Calculated properties

Q: What does r²SCAN+SOC give for Li2MgSnS4 (space group P2/m)?
A: The calculated minimum vertical band gap is 1.171 eV.

Q: What does GGA-PBEsol give for Cd1 Co3 O4 (space group R$\bar{3}$m) (remark: not the ground state)?
A: The minimum optical phonon frequency ω$_{min}$ at the Γ point (imaginary modes negative) is 66.56 cm-1.

Task: estimate the GGA-PBEsol result for Pd2AuSn (space group Fm-3m).
Answer: calculated bandgap energy 0.0 eV

Task: estimate the HSE06+D3(BJ) result for ZrSnPt3Se10 (space group P3m1) (at 3 GPa).
Answer: calculated bandgap energy 0.0 eV

Task: estimate the HSE result for Al1 As1 Ga3 N3 (space group Pm).
Answer: cell volume per atom 14 Å^3/atom

Task: estimate the GGA-PBEsol result for As1 Ga2 In1 P2 (space group I$\bar{4}$m2) (at a pressure of 0.5 GPa).
Answer: minimum optical phonon frequency ω$_{min}$ at the Γ point (imaginary modes negative) 69.22 cm-1, lattice thermal conductivity (κ$_{xx}$ + κ$_{yy}$ + κ$_{zz}$)/3 at 300 K 32.28 W m⁻¹ K⁻¹, κ$_L$ perpendicular to c at 300 K 34.83 W m⁻¹ K⁻¹ and κ$_l$,avg (300 K, no isotope scattering) 32.81 W m⁻¹ K⁻¹

Q: What does HSE give for Hf1 Ni1 Pt1 Si2 (space group I$\bar{4}$m2) (remark: without LO-TO splitting)?
A: The top zone-centre optical mode is 538 cm-1.

Task: estimate the rMS-RPBEl result for B2 NiMn (space group Pm$\bar{3}$m) (+3% strain applied along the [001] axis).
Answer: D(E) averaged from about 0.2 eV below to about 0.2 eV above E$_F$ 0.477 states/eV per atom, average electron speed at the Fermi level 4.590 10⁵ m/s, spin polarisation in the vicinity of the Fermi level -27.50 %, highest spin moment of any atom 3.745 μB, E(ε) − E(0) -2.613 meV per atom and uniaxial stress σ (positive in tension) -0.984 GPa

Task: estimate the GGA-PBEsol result for Nb5Cr (space group Cmmm) (-1.2% biaxial strain in the (010) plane).
Answer: D(E) averaged from about 0.2 eV below to about 0.2 eV above E$_F$ 1.302 states/eV per atom, E(ε) − E(0) 1.878 meV per atom and mean in-plane normal stress in the tension-positive convention -1.521 GPa

Task: estimate the GGA-PBEsol result for Co2 Fe1 Ga1 (space group P4/mmm) (remark: without LO-TO splitting).
Answer: top zone-centre optical mode 297 cm-1

Q: What does LDA give for Hf1 Mo1 S3 Te1 (space group P3m1) (at a pressure of 4 GPa)?
A: The calculated bandgap energy is 0.0 eV.

Task: estimate the B1WC result for Be1 C2 (space group P4$_2$/mnm).
Answer: calculated minimum vertical band gap 3.018 eV

Task: estimate the HSE06+BSE result for Hf3Si3N8 (space group R-3m).
Answer: n(589 nm) with excitonic effects 2.791

Task: estimate the GGA-PBEsol result for N2 O1 Zr2 (space group I4/mmm).
Answer: ε$_s$ 15

Q: What does GGA-PBEsol give for Mg4 Se1 Te3 (space group I$\bar{4}$2m) ((001)-plane biaxial strain: -0.8%)?
A: The E(ε) − E(0) is 0.456 meV per atom and the mean in-plane normal stress in the tension-positive convention is -0.287 GPa.

Q: What does revTPSS give for Ag2 Ga1 Zn1 (space group Cmmm)?
A: The D(E) averaged from about 0.2 eV below to about 0.2 eV above E$_F$ is 0.271 states/eV per atom and the average electron speed at the Fermi level is 10.25 10⁵ m/s.

Q: What does r²SCAN+D3(BJ)-ATM give for Al4 C1 O4 (space group Cmc2$_1$) (+2% strain applied along the [010] axis)?
A: The calculated bandgap energy is 4.4 eV.

Q: What does HSEsol give for CaLi2InS4 (space group I-42m) (on the lattice of CaAg2InS4)?
A: The calculated bandgap energy is 0.0 eV.

Q: What does optPBE-vdW give for tetragonal perovskite BaPbO$_3$ ((100)-plane biaxial strain: -1%)?
A: The E(ε) − E(0) is 2.060 meV per atom and the mean in-plane normal stress in the tension-positive convention is -1.837 GPa.

Q: What does r²SCAN+rVV10 give for WCo2 (space group Fd-3m)?
A: The magnetic moment per atom is 1.3 μB per atom.

Q: What does AM05 give for I5 La1 Sr1 (space group C2/c)?
A: The calculated bandgap energy is 2.2 eV.

Q: What does r²SCAN+rVV10 give for Ti3S5Te (space group P31m)?
A: The minimum optical phonon frequency ω$_{min}$ at the Γ point (imaginary modes negative) is 100.4 cm-1.

Q: What does SevenNet-0 (machine-learned potential) give for Ba1 Bi2 La1 Pt2 (space group P$\bar{3}$m1)?
A: The G$_{VRH}$ is 12.95 GPa, the isotropic Young's modulus in the Voigt–Reuss–Hill (VRH) scheme is 35.78 GPa, the elastic modulus C$_{11}$ is 91.73 GPa, the elastic modulus C$_{12}$ is 63.57 GPa, the elastic modulus C$_{13}$ is 44.66 GPa and the elastic modulus C$_{33}$ is 41.53 GPa.

Task: estimate the r²SCAN result for Al4 Ge1 P4 Si3 (space group Cm).
Answer: E$_{form}$ -0.4 eV per atom